Crystal & Case & Theory & Remark & ¹¹⁵In quadrupole coupling C_Q (eQV_zz/h) [MHz] & Electric field gradient asymmetry parameter \\
\hline
amorphous InGaZnO$_{4}$ generated with a cooling rate of 270 K/ps & In atom (bonded to 5 O; to 6 O without the defect; 2.42 Å from the defect) at an O vacancy (charge 0; the missing O was bonded to 2 In and 1 Zn; nearest metals Zn at 1.7 Å, In at 1.9 Å, In at 2.4 Å, Zn at 2.9 Å and Zn at 3.1 Å) & r2SCAN meta-GGA & such values missed their lab check, which had only other elements; a learned potential made the glass; the sign means little, as η is near 1 & -119 & 0.96 \\